Computed values

Crystal & System & Functional & Result \\
\hline
gaseous RuH(PF3)2 & name: hydridobis(trifluorophosphine)ruthenium & ωB97X-D3(BJ) & Ru partial atomic charge (Hirshfeld) 0.17 e; H partial atomic charge (Hirshfeld) -0.07 e; Hirshfeld charge on each trifluorophosphine ligand -0.05 e; Ru Hirshfeld spin population 0.72; H Hirshfeld spin population 0.00; Hirshfeld spin population on each trifluorophosphine ligand 0.14 \\
gaseous Ru(Me-amd)2(CO)2⁻ & doublet, anion of: dicarbonylbis(N,N'-dimethylacetamidinato)ruthenium & ωB97X-D3(BJ) & Ru partial atomic charge (Hirshfeld) 0.37 e; Hirshfeld charge on each N,N'-dimethylacetamidinato ligand -0.47 e; Hirshfeld partial charge on each coordinated CO -0.22 e; Ru Hirshfeld spin population 0.86; Hirshfeld spin population on each N,N'-dimethylacetamidinato ligand 0.08; Hirshfeld spin population ρ_s of each carbonyl -0.02 \\